Simulation summary

r²SCAN gives HfO2 (polar orthorhombic, No. 29) doped with Nb on 12.5% of cation sites and N on 6.25% of anion sites (unstressed, one Hf28Nb4O60N4 special quasi-random structure, single-domain, long axis labelled 1, positive 3 along the polarization relative to the fluorite parent phase) (remark: not checked against measurements) an elastic constant C11 of 377 GPa, an elastic constant C22 of 419 GPa, an elastic constant C33 of 417 GPa, an elastic constant C23 of 137 GPa, an elastic constant C13 of 107 GPa and an elastic constant C12 of 139 GPa.